First-principles data

With PBE+D3, we obtain for ordered Mg<sub>0.5</sub>Zn<sub>0.5</sub>Ga<sub>2</sub>O<sub>4</sub> (space group F-43m) a hole mass (harmonic mean over directions) of 2.210 m_e.
Calculations on Y3NbO7 (space group Cmcm) with GGA-PBEsol yield a hole mass (harmonic mean over directions) of 1.786 m_e.
With PBE+D3(BJ), we obtain for Pb<sub>3</sub>SnGe<sub>2</sub>P<sub>6</sub> (space group P31m) (remark: doubtful: the gap is so narrow that the bands may be inverted) a hole mass (harmonic mean over directions) of 0.452 m_e.
With rev-vdW-DF2, we obtain for ordered GeSe<sub>0.5</sub>Te<sub>0.5</sub> (space group Pmc2<sub>1</sub>) a hole mass (harmonic mean over directions) of 0.284 m_e.